First-principles data

With MACE-MPA-0 (machine-learned potential), we obtain for Ga1 Li1 Yb1 (space group P-6m2) (remark: without LO-TO splitting) a top optical phonon of 329 cm-1. Calculations on Br6 Na2 W1 (space group Fm-3m) with DFT-HSE06 (remark: without LO-TO splitting) yield a top optical phonon of 296 cm-1. With DFT-PBEsol, we obtain for WCo2Pt (space group P4/mmm) (remark: without LO-TO splitting) a top optical phonon of 231 cm-1. With PET-MAD-S 1.6 (machine-learned potential), we obtain for Au1 Zn5 (space group P4/mmm) (remark: without LO-TO splitting) a top optical phonon of 166 cm-1. With r2SCAN+D3(BJ), we obtain for C2H10N2O5 (space group P2_12_12) (external pressure of 8 GPa) (remark: without LO-TO splitting) a top optical phonon of 3329 cm-1. With PET-OMAD-S (machine-learned potential), we obtain for Ca2 La1 Na1 Se4 (space group Cmmm) (remark: without LO-TO splitting) a top optical phonon of 208 cm-1. With DFT-PBEsol, we obtain for In1 Mn1 Ni1 Rh1 (space group Pmmm) (remark: without LO-TO splitting) a top optical phonon of 246 cm-1. With DFT-PBEsol, we obtain for AgCu2Bi4 (space group R-3m) (remark: without LO-TO splitting) a top optical phonon of 158 cm-1. Calculations on Hg1 Pb1 Se1 (space group P4/nmm) with PET-OMat-S (machine-learned potential) (remark: without LO-TO splitting) yield a top optical phonon of 111 cm-1. Calculations on Ir1 Sn1 Te4 (space group P2/m) with rev-vdW-DF2 (remark: without LO-TO splitting) yield a top optical phonon of 164 cm-1. With DFT-r2SCAN, we obtain for Ge1 In3 Pt4 (space group I4/mmm) (remark: without LO-TO splitting) a top optical phonon of 176 cm-1. Calculations on Y2CrAlO6 (space group P4/mmm) with DFT-PBEsol (remark: not the ground state; without LO-TO splitting) yield a top optical phonon of 844 cm-1. Calculations on Al2 Fe1 Mn3 V2 (space group Fmmm) with MACE-MPA-0 (machine-learned potential) (remark: without LO-TO splitting) yield a top optical phonon of 368 cm-1. Calculations on Ba1 Co1 P2 Rh4 (space group Immm) with PET-OMat-S (machine-learned potential) (remark: without LO-TO splitting) yield a top optical phonon of 405 cm-1. Calculations on Cu1 P2 Sc1 Se6 (space group P-31c) with MACE-MPA-0+D3(BJ) (machine-learned potential) (remark: without LO-TO splitting) yield a top optical phonon of 450 cm-1. With DFT-r2SCAN, we obtain for Np (space group P4/nmm) (+3.6% biaxial strain in (001), no Poisson relaxation) (remark: without LO-TO splitting) a top optical phonon of 124 cm-1. With r2SCAN+D3(BJ), we obtain for C6H3Cl2NO2 (space group P21/m) (at 4 GPa) (remark: without LO-TO splitting) a top optical phonon of 3262 cm-1. Calculations on Ge3 Ni2 Sc2 (space group Cmcm) with PET-OMat-S (machine-learned potential) (remark: without LO-TO splitting) yield a top optical phonon of 288 cm-1. With GAM, we obtain for Al2 As3 In2 Sb1 (space group P3m1) (remark: without LO-TO splitting) a top optical phonon of 334 cm-1. Calculations on Ge1 Ni2 Si3 W2 (space group P4mm) with DFT-PBEsol (remark: without LO-TO splitting) yield a top optical phonon of 332 cm-1. Calculations on Al7P6Sb (space group R3m) with PET-OMat-S (machine-learned potential) (remark: without LO-TO splitting) yield a top optical phonon of 457 cm-1. Calculations on Y3CuAg2Ga3 (space group P-62m) with PET-MAD-S 1.6 (machine-learned potential) (remark: without LO-TO splitting) yield a top optical phonon of 204 cm-1. Calculations on CdHgSSe (space group P3m1) with MACE-MPA-0 (machine-learned potential) (remark: without LO-TO splitting) yield a top optical phonon of 223 cm-1. Calculations on C6 F8 O4 (space group P-1) (external pressure of 3 GPa) with r2SCAN+D3(BJ) (remark: without LO-TO splitting) yield a top optical phonon of 1824 cm-1. With HISS, we obtain for Cl5 Na2 Ni1 (space group I4mm) (remark: doubtful: it relaxed to a cell whose proportions differ from the given one's by over 8%; without LO-TO splitting) a top optical phonon of 387 cm-1. Calculations on Ga3 In4 N6 Sb1 (space group R3m) with SevenNet-l3i5 (machine-learned potential) (remark: without LO-TO splitting) yield a top optical phonon of 605 cm-1. Calculations on C32H16O6 (space group P21/c) (at 3 GPa) with PET-OMAD-S+D3(BJ) (machine-learned potential) (remark: without LO-TO splitting) yield a top optical phonon of 3149 cm-1. With EAM (force field), we obtain for Co2 Fe6 Ni1 Pd1 (space group P4mm) (remark: doubtful: it relaxed to a cell whose proportions differ from the given one's by over 8%; without LO-TO splitting) a top optical phonon of 280 cm-1. With PET-MAD-S 1.6 (machine-learned potential), we obtain for As1 La2 Sb1 Y1 (space group Pmc2_1) (remark: without LO-TO splitting) a top optical phonon of 157 cm-1. With DFT-PBEsol, we obtain for LaRuSbO6 (space group P312) (remark: without LO-TO splitting) a top optical phonon of 666 cm-1. Calculations on Se2 Te6 Ti5 (space group C2/m) with MACE-MPA-0 (machine-learned potential) (remark: without LO-TO splitting) yield a top optical phonon of 263 cm-1. Calculations on Cs2 O7 U2 (space group C2/m) (+1.5% equibiaxial strain in (001)) with DFT-PBEsol (remark: without LO-TO splitting) yield a top optical phonon of 768 cm-1.